A chromium-on-gallium substitution in monoclinic Ga₂O₃ (octahedral Ga site, neutral, 3 unpaired electrons, 1e20 defects/cm³, averaged over directions) was studied in HSE06 (partly with r²SCAN force constants) + T-matrix and Boltzmann transport (remark: the same calculation in r2SCAN missed its lab check; leaves out scattering by the defect's spin or reorientation), where its κL (300 K, boundary MFP 20 nm) equals 5.48 W/(m K), its κL (300 K, boundary MFP 100 nm) equals 8.80 W/(m K) and its κL (300 K, boundary MFP 1000 nm) equals 13.2 W/(m K).
A sulfur-on-carbon substitution in 3C-SiC (F4̄3m) (charge +2, no free-carrier scattering, 1e20 defects/cm³) was studied in HSE06 (partly with r²SCAN force constants) + T-matrix and Boltzmann transport (remark: the same calculation in r2SCAN missed its lab check on dopants that give free carriers; the defect's scattering is probably a little low; may not be converged in the phonon mesh), where its lattice thermal conductivity at 300 K with defect scattering from force-constant changes only equals 387 W/(m K).
Within r²SCAN + T-matrix and Boltzmann transport, a ruthenium-on-silicon substitution in zinc-blende Ge₀.₅Si₀.₅ (F4̄3m) (ordered model, neutral, 1e20 defects/cm³) (remark: this method missed its lab check; the real, disordered material conducts heat much less well) is found to have a LTC at 300 K with the defect modelled solely by its mass difference ΔM of 66.8 W/(m K) and a lattice thermal conductivity at 300 K with defect scattering from force-constant changes only of 92.9 W/(m K).
A lithium-on-indium substitution in zinc-blende InP (F4̄3m) (charge -2, no free-carrier scattering) was studied in HSE06 (partly with r²SCAN force constants) + T-matrix and Boltzmann transport (remark: the same calculation in r2SCAN missed its lab check on dopants that give free carriers; the defect's scattering is probably a little low; the change in the bonds probably reaches beyond the atoms calculated), where its lattice thermal conductivity at 300 K for a defect concentration of 1 × 10¹⁷ cm⁻³ equals 71.4 W/(m K), its lattice thermal conductivity κL (300 K, 1e18 defects/cm³) equals 68.9 W/(m K), its κL at 300 K with 1 × 10¹⁹ defects/cm³ equals 53.6 W/(m K), its lattice heat conductivity for 1 × 10²⁰ defects per cubic centimetre at 300 K equals 24.9 W/(m K) and its 300 K lattice thermal conductivity at a defect density of 1E21 cm-3 equals 9.65 W/(m K).
Within HSE06 (partly with r²SCAN force constants) + T-matrix and Boltzmann transport, a hydrogen-on-phosphorus substitution in zinc-blende AlP (neutral, H relaxed off the site, like an interstitial beside a vacancy) (remark: the same calculation in r2SCAN missed its lab check) is found to have a lattice thermal conductivity at 300 K for a defect concentration of 1 × 10¹⁷ cm⁻³ of 105 W/(m K), a lattice thermal conductivity κL (300 K, 1e18 defects/cm³) of 102 W/(m K), a κL at 300 K with 1 × 10¹⁹ defects/cm³ of 84.0 W/(m K), a lattice heat conductivity for 1 × 10²⁰ defects per cubic centimetre at 300 K of 40.4 W/(m K) and a 300 K lattice thermal conductivity at a defect density of 1E21 cm-3 of 13.4 W/(m K).
La on Ga's site in ZnInGaO4 (R3m) (ordered model, neutral, averaged over directions) was studied in HSE06 (partly with r²SCAN force constants) + T-matrix and Boltzmann transport (remark: the same calculation in r2SCAN missed its lab check; the real, disordered material conducts heat much less well), where its lattice thermal conductivity at 300 K for a defect concentration of 1 × 10¹⁷ cm⁻³ equals 25.4 W/(m K), its lattice thermal conductivity κL (300 K, 1e18 defects/cm³) equals 25.2 W/(m K), its κL at 300 K with 1 × 10¹⁹ defects/cm³ equals 23.9 W/(m K), its lattice heat conductivity for 1 × 10²⁰ defects per cubic centimetre at 300 K equals 19.1 W/(m K) and its 300 K lattice thermal conductivity at a defect density of 1E21 cm-3 equals 11.2 W/(m K).
Within PBEsol (partly with r²SCAN force constants) + T-matrix and Boltzmann transport, a boron-on-zirconium substitution in monoclinic ZrO₂ (P2₁/c) (charge -1, B relaxed off the site, like an interstitial beside a vacancy, no free-carrier scattering, averaged over directions) (remark: the same calculation in r2SCAN missed its lab check on dopants that give free carriers; the defect's scattering is probably a little low; the host's anharmonic force constants fit less well than usual) is found to have a lattice thermal conductivity at 300 K for a defect concentration of 1 × 10¹⁷ cm⁻³ of 10.7 W/(m K), a lattice thermal conductivity κL (300 K, 1e18 defects/cm³) of 10.7 W/(m K), a κL at 300 K with 1 × 10¹⁹ defects/cm³ of 10.4 W/(m K), a lattice heat conductivity for 1 × 10²⁰ defects per cubic centimetre at 300 K of 8.35 W/(m K) and a 300 K lattice thermal conductivity at a defect density of 1E21 cm-3 of 4.22 W/(m K).
A zirconium-on-aluminum substitution in wurtzite AlN (charge +1, no free-carrier scattering, 1e20 defects/cm³, averaged over directions) was studied in PBEsol (partly with r²SCAN force constants) + T-matrix and Boltzmann transport (remark: the same calculation in r2SCAN missed its lab check on dopants that give free carriers; the defect's scattering is probably a little low), where its κL (300 K, boundary MFP 20 nm) equals 28.1 W/(m K), its κL (300 K, boundary MFP 100 nm) equals 56.7 W/(m K) and its κL (300 K, boundary MFP 1000 nm) equals 87.1 W/(m K).
Within PBEsol (partly with r²SCAN force constants) + T-matrix and Boltzmann transport, Sb on Al's site in zinc-blende AlAs (F-43m) (charge +2, no free-carrier scattering) (remark: the same calculation in r2SCAN missed its lab check on dopants that give free carriers; the defect's scattering is probably a little low; from a small supercell, whose images affect the defect strongly) is found to have a lattice thermal conductivity at 300 K for a defect concentration of 1 × 10¹⁷ cm⁻³ of 70.4 W/(m K), a lattice thermal conductivity κL (300 K, 1e18 defects/cm³) of 68.7 W/(m K), a κL at 300 K with 1 × 10¹⁹ defects/cm³ of 57.3 W/(m K), a lattice heat conductivity for 1 × 10²⁰ defects per cubic centimetre at 300 K of 29.6 W/(m K) and a 300 K lattice thermal conductivity at a defect density of 1E21 cm-3 of 10.9 W/(m K).
W on In's site in bixbyite In2O3 (Ia-3) (C2-symmetric In site, charge +3, no free-carrier scattering, 1e20 defects/cm³) was studied in HSE06 (partly with r²SCAN force constants) + T-matrix and Boltzmann transport (remark: the same calculation in r2SCAN missed its lab check on dopants that give free carriers; the defect's scattering is probably a little low), where its κL (300 K, boundary MFP 20 nm) equals 3.13 W/(m K), its κL (300 K, boundary MFP 100 nm) equals 4.83 W/(m K) and its κL (300 K, boundary MFP 1000 nm) equals 7.91 W/(m K).
A boron-on-phosphorus substitution in zinc-blende GaP (F4̄3m) (charge -2, no free-carrier scattering, 1e20 defects/cm³) was studied in HSE06 (partly with r²SCAN force constants) + T-matrix and Boltzmann transport (remark: the same calculation in r2SCAN missed its lab check on dopants that give free carriers), where its LTC at 300 K with the defect modelled solely by its mass difference ΔM equals 106 W/(m K).
A zinc-on-silicon substitution in β-Si₃N₄ (charge -2, no free-carrier scattering, 1e20 defects/cm³) was studied in PBEsol (partly with r²SCAN force constants) + T-matrix and Boltzmann transport (remark: the same calculation in r2SCAN missed its lab check on dopants that give free carriers; the defect's scattering is probably a little low; may not be converged in the phonon mesh; this method makes the pure crystal's conductivity far too high), where its phonon thermal conductivity normal to the c-axis at 300 K equals 51.3 W/(m K) and its lattice thermal conductivity along the c axis at 300 K equals 91.0 W/(m K).
Within PBEsol (partly with r²SCAN force constants) + T-matrix and Boltzmann transport, niobium on a lattice site in c-Si (charge +1, Nb relaxed off the site, no free-carrier scattering) (remark: the same calculation in r2SCAN missed its lab check on dopants that give free carriers; from a small supercell, whose images affect the defect strongly) is found to have a lattice thermal conductivity at 300 K for a defect concentration of 1 × 10¹⁷ cm⁻³ of 131 W/(m K), a lattice thermal conductivity κL (300 K, 1e18 defects/cm³) of 126 W/(m K), a κL at 300 K with 1 × 10¹⁹ defects/cm³ of 103 W/(m K) and a lattice heat conductivity for 1 × 10²⁰ defects per cubic centimetre at 300 K of 55.3 W/(m K).
Within PBEsol (partly with r²SCAN force constants) + T-matrix and Boltzmann transport, an iridium-on-gallium substitution in α-GaN (charge +2, no free-carrier scattering, 1e20 defects/cm³, averaged over directions) (remark: the same calculation in r2SCAN missed its lab check on dopants that give free carriers; the defect's scattering is probably a little low; from a small supercell, whose images affect the defect strongly) is found to have a lattice thermal conductivity at 300 K with defect scattering from force-constant changes only of 133 W/(m K).
Interstitial hydrogen in alpha-Al₂O₃ (charge +1, no free-carrier scattering, 1e20 defects/cm³, averaged over directions) was studied in PBEsol (partly with r²SCAN force constants) + T-matrix and Boltzmann transport (remark: the same calculation in r2SCAN missed its lab check on dopants that give free carriers; the defect's scattering is probably a little low), where its lattice thermal conductivity κL at 300 K with the defect modeled as a massless force-constant perturbation equals 33.7 W/(m K).
Within r²SCAN + T-matrix and Boltzmann transport, a germanium-on-aluminum substitution in B3 AlSb (charge +1, no free-carrier scattering) (remark: this method missed its lab check on dopants that give free carriers; the defect's scattering is probably a little low) is found to have a lattice thermal conductivity at 300 K for a defect concentration of 1 × 10¹⁷ cm⁻³ of 62.8 W/(m K), a lattice thermal conductivity κL (300 K, 1e18 defects/cm³) of 62.4 W/(m K), a κL at 300 K with 1 × 10¹⁹ defects/cm³ of 59.0 W/(m K), a lattice heat conductivity for 1 × 10²⁰ defects per cubic centimetre at 300 K of 42.3 W/(m K) and a 300 K lattice thermal conductivity at a defect density of 1E21 cm-3 of 18.7 W/(m K).